Computed values

| Compound | System | Theory | Remark | Result |
|---|---|---|---|---|
| amorphous InGaZnO_x (In/Ga/Zn molar ratio 1/3/6) | O atom (bonded to 1 In, 2 Ga and 1 Zn; 3.92 Å from the defect) at an O vacancy holding one H (charge +1; as H on metal; the missing O was bonded to 3 In and 1 Zn; nearest metals In at 2.2 Å, In at 2.5 Å, Zn at 2.5 Å, In at 2.5 Å and In at 3.0 Å) | r2SCAN | such values missed their lab check; a learned potential made the glass | electric quadrupole coupling constant C_Q of the O-17 nucleus -1.49 MHz; electric field gradient asymmetry parameter 0.74 |
| a-In-Zn-O (cation ratio In:Zn = 1:2) | O atom (bonded to 2 In and 2 Zn at 2.07 to 2.24 Å), melt-quench model no. 3, without defects | r2SCAN with semicore states | such values missed their lab check; a learned potential made the glass | electric quadrupole coupling constant C_Q of the O-17 nucleus -1.81 MHz |
| amorphous InGaZnO_x (In/Ga/Zn molar ratio 5/1/3) | O atom (bonded to 1 In, 1 Ga and 1 Zn at 1.84 to 2.33 Å), melt-quench model no. 5, without defects | r2SCAN with semicore states | such values missed their lab check; a learned potential made the glass | electric quadrupole coupling constant C_Q of the O-17 nucleus 3.90 MHz |
| a-Ga-Zn-O (cation ratio Ga:Zn = 1:1) | O atom (bonded to 2 Ga and 2 Zn; 3.97 Å from the defect) at interstitial H (charge +1; as a hydroxyl; nearest metals Ga at 2.4 Å, Zn at 2.5 Å, Ga at 2.6 Å, Zn at 3.1 Å and Zn at 3.1 Å) | HSE06 on r2SCAN geometries | such values missed their lab check; a learned potential made the glass; includes a lasting rearrangement of the glass | electric quadrupole coupling constant C_Q of the O-17 nucleus 2.46 MHz |